Simulation summary

When Zr4IrGa in P4/mcc is calculated with DFT-HSE06, the mean density of states in a window of roughly ±0.4 eV centred on EF is 0.957 states/eV per atom. We ran DFT-PBEsol on a neutral Zn_Sn center (site 2 of 3) in Sr2CaZn3Sn4 in P-4m2 (30-atom simulation cell) and found that its mean density of states in a window of roughly ±0.4 eV centred on EF is 0.329 states/eV per atom. When a Ni_Al center (next to 8 Al and 4 Mn) in Mn5Al8 in R3m (1/16 substitution) is calculated with DFT-PBEsol (remark: doubtful), the mean density of states in a window of roughly ±0.4 eV centred on EF is 0.708 states/eV per atom, the spin polarization P close to the Fermi level is -14.17 %, the total magnetization of the cell is 4.454 Bohr magnetons and the highest spin moment of any atom is 1.385 Bohr magnetons. We ran MS1 on a Sn_Si center in NiSi in Pmmn (1/16 substitution) (remark: doubtful: the cells may differ in a second way, such as a distortion that only some of them made, so their differences needn't come from the stated change) and found that its mean density of states in a window of roughly ±0.4 eV centred on EF is 0.290 states/eV per atom. When Sr4Ca6Pd3Ir in P1 is calculated with DFT (LDA), the mean density of states in a window of roughly ±0.4 eV centred on EF is 0.476 states/eV per atom. When an In_Pd center (next to 2 Ga, 8 Pd and 2 Zr) in ZrPd6Ga in P4/mmm (1/24 substitution) is calculated with BEEF-vdW, the mean density of states in a window of roughly ±0.4 eV centred on EF is 0.205 states/eV per atom. When a neutral Ca_i center in Ca3YIn12 in P4/mmm (32-atom simulation cell) is calculated with DFT-PBEsol, the mean density of states in a window of roughly ±0.4 eV centred on EF is 0.455 states/eV per atom. We ran DFT-HSE06 on SnGe in P-1 and found that its mean density of states in a window of roughly ±0.4 eV centred on EF is 0.034 states/eV per atom. When a Nb_Hf center in ScHfZr6 in Amm2 (1/4 substitution) is calculated with v2-sregTM, the mean density of states in a window of roughly ±0.4 eV centred on EF is 1.002 states/eV per atom. When Al2B5N5As2 in R3m is calculated with DFT-r2SCAN, the mean density of states in a window of roughly ±0.4 eV centred on EF is 0.090 states/eV per atom. We ran HSEsol on a Se_Te center in La5InTe4 in I4/m (1/16 substitution) and found that its mean density of states in a window of roughly ±0.4 eV centred on EF is 0.367 states/eV per atom. We ran DFT-r2SCAN on an Y_Sc center in Sc2ZnAl in P4/mmm (12.5% Y substitution) and found that its mean density of states in a window of roughly ±0.4 eV centred on EF is 0.568 states/eV per atom.